1. perovskite-phase SrTiO3 with Ca occupying 4 of the Sr sites and Hf occupying 4 of the Ti sites in 8 formula units, one SQS supercell relaxed to zero stress, P1 symmetry, pseudocubic a ≤ b ≤ c: PBEsol (remark: not checked against measurements; the perovskite cell's tilts and polarity may come from its cation order) mean angle subtended at a shared anion by adjacent octahedral cations 155.3 deg, maximum deviation of the cell angles from 90° 0.7 deg
2. perovskite CaTiO3 with 1 Pb for Ca in 8 formula units, stress-free, space group Pm, pseudocubic axes a ≤ b ≤ c: LDA (remark: not checked against measurements; the perovskite cell's tilts and polarity may come from its cation order) mean angle subtended at a shared anion by adjacent octahedral cations 154.8 deg, maximum deviation of the cell angles from 90° 0.9 deg